Simulation summary

Calculations on tetragonal Ir₂Ni₄In₂BC (I4/mmm, tetragonal) with LDA yield a volume of 12.1 Å³/atom.